| formula | symmetry | case | functional | remark | result |
|---|---|---|---|---|---|
| zinc-blende SiGe | - | B interstitial defect, alloy with ordered site occupancy, spin-only moment 0 μ_B at charge state +1, 1 μ_B at charge state 0, higher-energy metastable configuration at charge state 0 | DD-r²SCAN | one charge is never the lowest (negative U) | generalized coordinate change ΔQ, charge states +1/0 5.87 amu^½ Å; maximum atomic displacement between charge states +1 and 0 0.56 Å |
| α-quartz SiO2 | P3221 | Se on O's site, net spin 2 μB at charge +2 and 1 μB at charge +1, in a metastable form at charge +1 | r2SCAN | the spin is unsure | generalized coordinate change ΔQ, charge states +2/+1 3.11 amu^½ Å; maximum atomic displacement between charge states +2 and +1 0.28 Å |